First-principles data

Formula & Case & Functional & Remark & Decadic logarithm of the gas permeability coefficient in mol·m⁻¹·s⁻¹·Pa⁻¹ for that cell at infinite dilution and 25 °C \\
\hline
amorphous SiO2 of low density & one Kr atom, at one cell's bottleneck, in a ring of 9 Si and 9 O atoms, centred 2.58 Å from the nearest atom of the undisturbed glass, closest contact Kr to O 2.88 Å & transition-state theory on r2SCAN+rVV10 & not checked against measurements; the glass is a bond-switching model; may hold only below about 10^5 Pa; uncertain by an order of magnitude or more; a real film may be far more permeable & -17.3 \\